DFT results

MgGa2GeN4 in I-42m | r2SCAN meta-GGA | strongest IR peak position: 564 cm^-1 | integrated IR intensity (strongest peak): 3792 km/mol | sum of IR intensities: 7145 km/mol | max. polar LO freq.: 787 cm^-1
monoclinic Ba₂Zn₂(PO₄)₂(TeO₃) in P2₁/c | r2SCAN meta-GGA | strongest IR peak position: 1060 cm^-1 | integrated IR intensity (strongest peak): 1098 km/mol | sum of IR intensities: 10316 km/mol | max. polar LO freq.: 1115 cm^-1